PaRuV2O8 (Cmmm); r2SCAN+U; cell volume per atom 11.3 Å^3/atom
BaGaAl (Cm); DFT (r2SCAN); cell volume per atom 28.0 Å^3/atom
Rb2NpNb3O12 (R-3m); DFT (r2SCAN); cell volume per atom 16.5 Å^3/atom
La2Ru5Ga9 (I4/mmm); DFT (r2SCAN); cell volume per atom 16.6 Å^3/atom